Computed values

Calculations on the neutral point defect Br<sub>Pb</sub> in BaBr<sub>2</sub>HgO<sub>2</sub>Pb (No. 8) (cell size N<sub>atoms</sub> = 28) with AM05 yield a net spin moment of the cell of 0.999 μB and a largest spin moment on one atom of 0.368 μB.

Calculations on P<sub>2</sub>Pt<sub>2</sub>SrY (No. 164) with PET-OMAD-S (machine-learned potential) yield a lowest optical phonon at the zone centre (negative if imaginary) of 67.98 cm⁻¹.